Calculated properties

We ran r2SCAN+rVV10 on the etch step F(g) → F (on its neighbour Si), with the surface's Si-Si parted (the first reaction of F• near the Si-Si back bond of (*Ge)(*Si)SiF2; once the site has reacted with 1 F2; Ge in place of one of the site's Si neighbours) on Si(100)-(2×1), with one F on each dimer atom (1.18 nm² cell) and found that its length of the new Si-F bond in the product is 1.65 Å.